Computed values

Compound	Space group	Case	Method	Electron affinity [eV]
(100) orthorhombic BiMnS2Cl surface	Pnma, orthorhombic	terminated by half a layer of S over Bi, from the bulk band edges	r²SCAN	3.3
(10-10) hexagonal Y2AgCuO4 surface	P-6m2, hexagonal	terminated by CuO2 over 2 Y, from the bulk band edges	HSE06	2.2
Cu2Ga2Te3Se	C2	(11-1) surface, ending in CuTe over GaTe, from the bulk band edges	r²SCAN+rVV10	4.1
(100) LT-TiPtGe surface	-	terminated by Pt over TiGe, from the bulk band edges	r²SCAN	4.0
(100) orthorhombic Cd2GeP4 surface	Pnma, orthorhombic	terminated by Cd2GeP2 over 2 P, from the bulk band edges	HSE06	4.0
(100) tetragonal MgZn2F6 surface	P4_2/mnm, tetragonal	terminated by 3 F over MgZn2, from the bulk band edges	HSE06	3.8
(110) cubic In7AlSb8 surface	F-43m, cubic	terminated by In3AlSb4 over In4Sb4, from the bulk band edges	r²SCAN+rVV10	4.4
antarcticite (CaCl2·6H2O)	-	(10-11) surface plane, terminated by H over H, O and H, from the bulk band edges	r²SCAN+rVV10	1.5